Simulation summary

PBEsol ΔSCF on r2SCAN+rVV10 geometries run on clean Pt(111), C atom (in C3H9Si; bonded to 3 H and Si; one of 3 alike) of the adsorbed product of the step SiHMe3 → SiMe3* + H*, coverage 0.94 per nm² (remark: its lab check passed, but had no case like this; the program warned about the relaxation's electronic state; the product may have lower forms) finished: C 1s core-level binding energy relative to E_F (calibrated against one experimental peak) = 282.89 eV
HISS run on rutile GeO2 (space group No. 136), substitutional Tc on the Ge site (Tc_Ge), net spin 2 μB at charge +1 and 3 μB at charge 0 (remark: this method missed its lab check) finished: charge-state transition level (0/+1) referenced to the VBM = 1.51 eV, charge-state transition level (0/+1) under the CBM = 3.53 eV
PW6B95-D3(BJ)//ωB97X-D3(BJ) run on protonolysis reaction Ga(CH3)3 + (CH3)3CNH2 → Ga((CH3)3CNH)(CH3)2 + CH4 in the gas phase finished: heat of reaction ΔH at 298 K = -67.8 kJ mol⁻¹
ωB97M-V//ωB97X-D3(BJ) run on the gas-phase dissociative ionization e⁻ + YEt2(NH2) → YEt(NH2) + C2H5⁺ + 2 e⁻ (remark: not checked against measurements) finished: thermochemical threshold at 0 K = 10.80 eV